We ran r2SCAN+rVV10 on the (10-11) surface of SrSn2Bi (space group R-3m) and found that its surface energy σ is 0.58 J m⁻².
We ran RPBE on a (110)-oriented surface of ThMo4Ge2 (space group Pnnm) and found that its E_ads(N) from RPBE is -1.52 eV.
We ran r2SCAN meta-GGA on W9Au6Si16 (space group I4/mmm) and found that its cell volume per atom is 14.3 Å^3/atom.
We ran r2SCAN+rVV10 on Mo3Ga3Ge2As (space group C2) and found that its calculated density is 8.88 g/cm^3, its formation energy ΔEcp relative to the most competing phases is 54 meV atom⁻¹, its energy of cohesion is 4.45 eV per atom and its density of states at the Fermi level is 0.48 per eV per atom.
We ran r2SCAN+rVV10 on CuHg2Te2I (space group Cmc21) and found that its elastic shear modulus is 11 GPa and its Young's modulus is 30 GPa.
When SnGe3(SeO3)8 (space group P21/c) is calculated with HSE06 hybrid DFT, the calculated energy gap is 5.10 eV.
We ran r2SCAN+rVV10 on Ti2CBi2 (space group P-3m1) and found that its formation energy is -0.56 eV per atom.
When Ru3Rh (space group R-3m) is calculated with r2SCAN meta-GGA, the magnetic moment per atom is 0.00 μB per atom.